DFT results

DFT-PBEsol gives Sn2CdPbSe4 (#10) (-1.5% strain applied along the [100] axis) a lowest zone-centre optic mode frequency (negative when imaginary) of 31.95 1/cm.
DFT-PBEsol gives AlCuCa (#189) a lowest zone-centre optic mode frequency (negative when imaginary) of 95.51 1/cm, a phonon resistivity ρph perpendicular to c at room temperature of 14.93 μΩ cm, a c-axis resistivity due to electron-phonon scattering at room temperature of 16.48 μΩ cm, an e-ph coupling constant of 0.306 and an electronic mean free path ℓ at room temperature of 9.717 nm.
HSE12s gives PtMo3 (#10) a lowest zone-centre optic mode frequency (negative when imaginary) of 42.66 1/cm.
DFT-HSE06 gives IrCoLuGe2 (#119) ((001) biaxial strain, ε = +1.5%) a lowest zone-centre optic mode frequency (negative when imaginary) of 92.11 1/cm.
DFT-r2SCAN predicts that TaTl2KO4 (#8) ((001) biaxial strain, ε = -1.5%) has a lowest zone-centre optic mode frequency (negative when imaginary) of 23.22 1/cm, an average ε∞ of 3.947 and a n∞ (orientational average) of 1.987.
DFT-PBEsol predicts that CdBa2Te2F2 (#115) has a lowest zone-centre optic mode frequency (negative when imaginary) of 50.14 1/cm, an average ε∞ of 5.706 and a n∞ (orientational average) of 2.389.
DFT-PBEsol gives MgBa2Sb2 (#36) a lowest zone-centre optic mode frequency (negative when imaginary) of 49.03 1/cm.
DFT-PBEsol predicts that Pb2NaKBr6 (#146) (+2.4% strain applied along the [1-100] axis) has a lowest zone-centre optic mode frequency (negative when imaginary) of 37.58 1/cm, an average ε∞ of 4.239 and a n∞ (orientational average) of 2.059.
PET-OMat-S (machine-learned potential) predicts that SnIn2S (#122) ((001) biaxial strain, ε = +0.75%) has a lowest zone-centre optic mode frequency (negative when imaginary) of 33.64 1/cm.
PET-MAD-S 1.6+D3(BJ) (machine-learned potential) predicts that C2HgN2S2 (#14) has a lowest zone-centre optic mode frequency (negative when imaginary) of 23.81 1/cm.
DFT (LDA) gives hcp Ag ((11-20) biaxial strain, ε = +1%) a lowest zone-centre optic mode frequency (negative when imaginary) of 69.39 1/cm.
DFT-PBEsol gives Cu3NiZr4 (#123) a lowest zone-centre optic mode frequency (negative when imaginary) of 46.46 1/cm.